DFT results

C40 WSi2, (11-20) surface plane, 10.0 Å thick film | DFT-PBE | electron work function 4.5 eV [observed: WSi2 (I4/mmm): work function 4.62 eV]
TiCrCl6 [R3], 2D form, 1 ML | DFT (LDA) | highest spin magnetic moment among all atomic sites 2.857 μB
C49 HfSi2 [Cmcm], (001) surface plane, 9.1 Å thick film | DFT-r2SCAN (remark: doubtful: it includes the strain energy of another functional's geometry) | surface energy per unit area 1.6 J/m²
ZrTiN2 [C2/m], (010) surface plane, 14.0 Å thick film | DFT (LDA) | DOS within ~0.2 eV of E_F 0.393 states/eV per atom